DFT results

| Crystal | System | Functional | Remark | Adsorption energy for molecular (undissociated) adsorption, negative if favourable [eV] |
|---|---|---|---|---|
| hydroxylated monoclinic ZrO2(-111), with 4.5 bridging OH per nm² | H2 adsorbed on a full inhibitor layer of butylphosphonic acid (bound by BuPO3H2 + OH* → PC4H10O3* + H2O; 4.5 per nm²), 1.33 nm² cell | HSE06-D3(BJ)//r2SCAN+rVV10 | r2SCAN+rVV10 missed its lab check on layers' densities and losses; the reference surface relaxed to a lower form | -0.08 |